## FeCoTi2 (Fm-3m)
EAM (force field) results
Debye temperature (elastic): 370.9 K